{"compound": "W3Mo", "space_group": "C2/m", "method": "DFT-PBEsol", "density of states within about 0.4 eV of the Fermi level [states/eV per atom]": 0.523}
{"compound": "hexagonal ScAuGa", "space_group": "P63/mmc", "system": "neutral gold-on-gallium antisite (Au_Ga), simulation box of 36 atoms", "method": "DFT-PBEsol", "density of states within about 0.4 eV of the Fermi level [states/eV per atom]": 0.572}
{"compound": "(010)-oriented orthorhombic PtNiCu3 surface", "space_group": "Imm2", "system": "t_film = 7.0 Å", "method": "r2SCAN+rVV10", "surface energy [J/m²]": 2.26}
{"compound": "hexagonal CaNi3Al2", "space_group": "P6/mmm", "method": "DFT-HSE06", "density of states within about 0.4 eV of the Fermi level [states/eV per atom]": 0.273}
{"compound": "cubic Co3Si", "space_group": "Fm-3m", "system": "aluminum-for-silicon substitution (Al_Si), 1 of 8 replaced", "method": "DFT-HSE06", "substitution energy [eV]": -2.07}
{"compound": "trigonal HfRhGe", "space_group": "P31m", "system": "zinc-for-germanium substitution (Zn_Ge) (next to 3 Hf and 6 Rh), 1 of 9 replaced", "method": "AM05", "remark": "doubtful: it includes the strain energy of another functional's geometry", "substitution energy [eV]": 0.52}
{"compound": "orthorhombic FePtPdNi5", "space_group": "Pmmm", "system": "neutral platinum-on-palladium antisite (Pt_Pd), 32-atom host supercell, chemical potentials taken from the elemental phases", "method": "DFT-PBEsol", "formation energy [eV]": -0.30}
{"compound": "MgAgCu2", "system": "slab cut parallel to the (100) plane, ~10 Å thick ({110} of the parent tetragonal lattice), outermost Ag replaced by Au", "method": "DFT-PBEsol", "density of states within about 0.2 eV of the Fermi level [states/eV per atom]": 0.388}
{"compound": "tetragonal LaRhGa4Ge2", "space_group": "P4/mmm", "method": "DFT-r2SCAN", "density [g/cm³]": 7.279, "mean distance to the nearest neighbour [Å]": 2.611, "lattice constant a [Å]": 4.384, "lattice constant c [Å]": 7.903, "mean distance from Ge to its 5 nearest neighbours [Å]": 2.581}
{"compound": "monoclinic LaCuS2", "space_group": "P21/c", "system": "arsenic-for-sulfur substitution (As_S) (3-fold site), 1 of 16 replaced", "method": "r2SCAN50", "remark": "doubtful", "calculated widest gap near the Fermi level [eV]": 3.260}
{"compound": "TiRh3", "system": "slab cut parallel to the (111) plane, ~13 Å thick", "method": "r2SCAN-L", "density of states within about 0.2 eV of the Fermi level [states/eV per atom]": 0.999}
{"compound": "cubic YSc7", "space_group": "Fm-3m", "system": "neutral scandium vacancy defect (Vac_Sc) (next to 10 Sc and 2 Y), simulation box of 32 atoms", "method": "DFT-r2SCAN", "mean outward shift of the defect site's first shell of neighbours [Å]": 0.016, "largest shift of a host atom [Å]": 0.114}
{"compound": "rhombohedral Zn8S3Se5", "space_group": "R3m", "system": "phosphorus-for-sulfur substitution (P_S) (site 2 of 3), 1 of 9 replaced", "method": "DFT-r2SCAN", "lattice constant a [Å]": 3.936, "lattice constant c [Å]": 77.02, "mean distance from the doped site to its 4 nearest neighbours [Å]": 2.321, "change in volume per atom [%]": 0.071}
{"compound": "Be4Zn3CdS2Te6", "space_group": "Fmm2", "method": "DFT-r2SCAN", "mean electron effective mass [electron masses]": 0.29}
{"compound": "IrNiO4", "system": "slab cut parallel to the (001) plane, thickness ≈ 10 Å, indices referred to the ordered cell", "method": "DFT (LDA)", "remark": "doubtful", "work function [eV]": 6.12}
{"compound": "Hf3Zr3GaBi2", "space_group": "P-62m", "method": "DFT-r2SCAN", "bulk modulus [GPa]": 112}
{"compound": "(11-20)-oriented hexagonal TaRuGe surface", "space_group": "P-6m2", "system": "t_film = 4.3 Å", "method": "PET-OMAD-S (machine-learned potential)", "surface energy [J/m²]": 2.10}
{"compound": "tetragonal Fe2NiB2", "space_group": "P4/mbm", "system": "platinum-for-nickel substitution (Pt_Ni), 1 of 8 replaced", "method": "DFT-PBEsol", "lattice constant a [Å]": 5.349, "lattice constant c [Å]": 2.941, "mean distance from the doped site to its 4 nearest neighbours [Å]": 2.202, "change in volume per atom [%]": 2.073}
{"compound": "monoclinic Bi4As4Se8TeS3", "space_group": "Pm", "method": "HSE06+D3(BJ)", "remark": "doubtful: it includes the strain energy of another functional's geometry", "energy of mixing from BiAsSe2Te and BiAsSe2S in the R-3m structure [meV/atom]": 4.914}
{"compound": "Pd3B", "space_group": "P6322", "method": "DFT-PBEsol", "formation energy [eV per atom]": -0.26}
{"compound": "Ta2Nb4As3P3", "space_group": "C2", "system": "Ge substituting for P (next to 3 Nb and 3 Ta), 1 in 9", "method": "DFT-PBEsol", "calculated gap between filled and empty levels [eV]": 0.000}
{"compound": "hexagonal Sr5Ga5Bi", "space_group": "P-6m2", "system": "neutral strontium vacancy defect (Vac_Sr) (5-fold site), 33-atom host supercell, chemical potentials taken from the elemental phases", "method": "DFT-PBEsol", "formation energy [eV]": 1.52}
{"compound": "InGa7P5As3", "space_group": "Pm", "system": "N substituting for P (site 1 of 5), 1 in 10", "method": "DFT-HSE06", "substitution energy [eV]": 1.88}
{"compound": "tetragonal Ta2MoZn", "space_group": "P4/mmm", "system": "gallium-for-zinc substitution (Ga_Zn), 1 of 8 replaced", "method": "r2SCAN+D3(BJ)-ATM+SOC", "remark": "doubtful: it includes the strain energy of another functional's geometry", "substitution energy [eV]": -0.56}